- monoclinic hafnium oxide, C interstitial (Cᵢ), net spin 0 μB at charge 0 and 1 μB at charge -1, in a metastable form at charge -1: DD-r2SCAN (remark: a lower electronic state was found; one charge is never the lowest (negative U); such values missed their lab check) E_rel (q = 0, from the q = -1 geometry) 1.97 eV, Huang–Rhys factor in charge state 0, starting from the geometry of charge state -1 59, effective phonon energy at charge 0, 0/-1 configuration coordinate 30 meV, E_rel (q = -1, from the q = 0 geometry) 1.78 eV, Huang–Rhys factor in charge state -1, starting from the geometry of charge state 0 58, effective phonon energy at charge -1, 0/-1 configuration coordinate 27 meV
- AlH₃* dissociation to AlH₂* + H* on the IrAl(110) surface exposing both Al and Ir: rev-vdW-DF2 (remark: this method missed its lab check) transition-state energy referenced to the vapour-phase reactant -3.61 eV
- dissociation of AlH(N(CH₃)₂)* into Al(N(CH₃)₂)* and H* on Al/Sc-terminated Al₃Sc(111): RPBE//rev-vdW-DF2 (remark: this method puts whole depositions too far uphill) reaction energy at infinite separation of the adsorbed species -0.30 eV
- amorphous Ga-Zn-O with Ga:Zn = 1:5, O atom (bonded to 4 Zn; 3.60 Å from the defect) at interstitial H (charge -1; as H on metal; nearest metals Zn at 1.6 Å, Zn at 1.7 Å, Zn at 3.2 Å, Zn at 3.2 Å and Zn at 3.2 Å): DFT-r2SCAN (remark: not checked against measurements; a learned potential made the glass; usually not the lowest form at this charge; without the cell's charged background, about 0.2 eV higher per unit of positive charge; with the core hole its sign may differ) O 1s binding energy shift in the initial-state approximation, relative to the O mean in the pristine film 0.47 eV, initial-state chemical shift of the O 1s XPS binding energy from the same atom's defect-free value 0.06 eV
- an isolated pair of neutral Xe and Cs atoms, lowest electronic state found, relative to the separate atoms: scalar-relativistic LDA (remark: not checked against measurements) potential energy of interaction with the atoms 0.8 Å apart 815.6 eV, potential energy of interaction with the atoms 0.9 Å apart 531.6 eV, potential energy of interaction with the atoms 1 Å apart 354.4 eV, potential energy of interaction with the atoms 1.1 Å apart 245.2 eV, potential energy of interaction with the atoms 1.2 Å apart 174.4 eV, potential energy of interaction with the atoms 1.3 Å apart 126.4 eV
- gaseous SiH2(CF3), name: dihydrido(trifluoromethyl)silicon: ωB97M-V//ωB97X-D3(BJ) adiabatic electron affinity Eea 2.30 eV
- vitreous ZrO₂, reaction Zr-O + NH3 → Zr-NH2 + H-O of one molecule with one Zr-O bond, at one 2.03 Å bond picked for a low transition state, with the attacked Zr bonded to 7 O, and the leaving O to 3 Zr at angles of 106° and 110° to the bond, before the molecule comes: r2SCAN+rVV10 (remark: a learned potential made the glass) Bader atomic charge Q of the attacked zirconium centre 2.66 e, Bader charge on the leaving O atom -1.26 e
- clean Cu(111), one impact of a neutral 25 eV Ar atom, incident along the normal, aimed at a point 0.1 Å from the highest Cu atom, on a line that passes 0.10 Å from Cu at the top and 1.36 Å from Cu 2.1 Å below the top, slab at 0 K, depths below the host's highest atom, negative above it: r2SCAN molecular dynamics (remark: one trajectory, not a mean) projectile depth after 1.2 fs -3.97 Å, projectile depth after 7.1 fs -3.32 Å, projectile depth after 13 fs -2.67 Å, projectile depth after 19 fs -2.02 Å, projectile depth after 25.6 fs -1.39 Å, projectile depth after 27.1 fs -1.29 Å